DFT results

- Co7Ti4Ge6 (#229): PBEsol a-axis length 7.570 Å